Calculated properties

compound, symmetry, method, remark, "energy of mixing ΔE_mix (reference states: AuSn4 and AuIn4, both in space group Ccce) [meV atom⁻¹]"
triclinic Au2InSn7, P1, HSE06 hybrid DFT, doubtful, -6.363